DFT results

unsupported 6-cation-layer ZrO2 (-111) slab cleaved from the monoclinic P21/c phase, 2 × 1 lateral supercell, no passivation, Y_Zr ×2 and V_O ×1 per 89 Å² cell, dopants in the outermost cation plane
functional: LDA on r2SCAN+rVV10 geometries
remark: the same calculation in r2SCAN+rVV10 missed its lab check
E_seg(Y) relative to the slab's central layers (negative means segregation is preferred): -1.104 eV per Y

t-HfO2 (101) slab in vacuum (P42/nmc, 6 cation layers), indexed on a 3.6 × 3.6 × 5.2 Å cell, with 2 H2O taken up on each face, doped with 2 Y for Hf and 1 O vacancy per 45 Å² cell, dopants in the second cation layer at the face with the lower vacuum level before doping
functional: r2SCAN+rVV10
remark: this method missed its lab check; the doped film is only metastable with the dopants in the middle
E_seg(Y) relative to the slab's central layers (negative means segregation is preferred): -0.001 eV per Y

unsupported 6-cation-layer Hf0.5Zr0.5O2 (111) slab cleaved from the monoclinic P21/c phase, Y-doped on Hf sites, 2 Y and 1 O vacancy per 49 Å² cell, Hf and Zr alternating by plane, bare, dopants in the outermost cation layer
functional: r2SCAN on r2SCAN+rVV10 geometries
remark: the same calculation in r2SCAN+rVV10 missed its lab check
E_seg(Y) relative to the slab's central layers (negative means segregation is preferred): -0.984 eV per Y